Computed values

Rb2PbCd2Se4 (C2/m), external pressure of 4 GPa / r2SCAN / longest distance from Cd to its first shell of neighbours: 2.767 Å / change in volume: -11.09 %
Ti2CdI4 (C2/m), +1.6% biaxial strain in the (001) plane / r2SCAN / longest distance from Cd to its first shell of neighbours: 4.158 Å / strain normal to the (001) plane: -0.456 %
CdHgZn3Se5 (Imm2), ε_biax = +3% in the (001) plane / r2SCAN / longest distance from Cd to its first shell of neighbours: 2.651 Å / strain normal to the (001) plane: -3.965 %
Mg2Cd2HgTe5 (Cm), +1% biaxial strain in the (001) plane / r2SCAN / longest distance from Cd to its first shell of neighbours: 2.851 Å / strain normal to the (001) plane: -1.164 %